DFT results

With r²SCAN molecular dynamics, we obtain for a knocked-on arsenic atom in aluminum arsenide (AlAs) in F-43m (primary knock-on atom with 4 bonds to aluminum, 0 K simulation cell of 144 atoms, launched roughly 3° off [111] and 68° from head-on toward a bonded neighbor, launch line passing 2.1 Å from the aluminum atom 4.2 Å ahead) (remark: not checked against measurements; the damage lies in a narrow window, as a stronger kick left none) a threshold displacement energy (for any lasting damage) of 13.7 eV and a threshold displacement energy (for a Frenkel pair, not necessarily of the struck atom) of 16.4 eV. With r²SCAN molecular dynamics, we obtain for a knocked-on antimony atom in antimony(III) telluride (Sb2Te3) (Bi2Te3-type, 6 Te nearest neighbours, 140 atoms, 0 K, lattice fixed at r2SCAN+rVV10, PKA launched about 3° off [000-1], 49° away from a bonded neighbour, passing 2.3 Å from the Sb atom lying 4.0 Å ahead) (remark: not checked against measurements; an atom ends near the limit at which its site counts as vacant) a threshold displacement energy (for a Frenkel pair, not necessarily of the struck atom) of 5.51 eV. With r²SCAN molecular dynamics, we obtain for a knocked-on carbon atom in silicon carbide (SiC) in P6_3mc (polytype 4H, site: one of the inequivalent positions, coordination: 4 Si, cell: 192 atoms at 0 K, recoil direction: [0.45 0.55 -1 0.12], angle to bonded-neighbor direction: 26°, impact parameter: 0.8 Å to C lying 3.0 Å ahead) (remark: not checked against measurements; may depend on what counts as a vacant site) a threshold displacement energy (for a Frenkel pair, not necessarily of the struck atom) of 49.1 eV. With r²SCAN molecular dynamics, we obtain for a recoiling Se atom in WSe2 (2H polytype, bonded to 3 W, 150-atom cell at 0 K, at r2SCAN+rVV10's lattice, kicked about 3° off [10-10], 65° from pointing at a bonded neighbour, on a line that passes 1.5 Å from the W atom 3.9 Å ahead) (remark: not checked against measurements) a threshold displacement energy (for any lasting damage) of 49.1 eV and a threshold displacement energy (for a Frenkel pair, not necessarily of the struck atom) of 49.1 eV. With r²SCAN molecular dynamics, we obtain for a recoiling Ga atom in GaSb in F-43m (bonded to 4 Sb, 144-atom cell at 0 K, kicked about 3° off [100], 53° from pointing at a bonded neighbour, on a line that passes 2.0 Å from the Sb atom 4.7 Å ahead) (remark: not checked against measurements) a threshold displacement energy (for any lasting damage) of 12.5 eV and a threshold displacement energy (for a Frenkel pair, not necessarily of the struck atom) of 13.7 eV. With r²SCAN molecular dynamics, we obtain for a recoiling O atom in InGaZnO4 (layered, Ga/Zn-ordered structure, axes b < a < c, bonded to 3 In and 1 Zn, 182-atom cell at 0 K, kicked about 3° off [-100], 30° from pointing at a bonded neighbour, on a line that passes 1.1 Å from the In atom 1.9 Å ahead) (remark: this method missed its lab check in oxides; may be off, as a trajectory didn't conserve energy well; the damage is inferred, as a replacement chain ran right across the periodic cell; may depend on the k-points and the cell's size) a threshold displacement energy (for any lasting damage) of 16.4 eV and a threshold displacement energy (for a Frenkel pair, not necessarily of the struck atom) of 16.4 eV. Calculations on a knocked-on oxygen atom in disilicon dinitride oxide (Si2N2O) (sinoite structure, axes c < b < a, PKA bonded to 2 Si, 200-atom supercell, 0 K, recoil about 3° off [100] and 18° from the nearest bond direction, impact parameter 0.5 Å to the Si atom 1.6 Å ahead) with r²SCAN molecular dynamics (remark: this method missed its lab check in oxides) yield a threshold displacement energy (for any lasting damage) of 34.2 eV and a threshold displacement energy (for a Frenkel pair, not necessarily of the struck atom) of 34.2 eV. With r²SCAN molecular dynamics, we obtain for a knocked-on oxygen atom in hafnia (HfO2) (baddeleyite-type P2_1/c (a < b < c, β = 99°), 3-fold coordinated by Hf, 192 atoms, T = 0 K, PKA direction [0.28 -0.91 -1], 45° from the direction toward a bonded neighbour, passing 0.3 Å from the O atom 2.5 Å ahead) (remark: this method missed its lab check in oxides; the pseudopotentials are a few % off in the closest collision) a threshold displacement energy (for any lasting damage) of 37.4 eV and a threshold displacement energy (for a Frenkel pair, not necessarily of the struck atom) of 37.4 eV.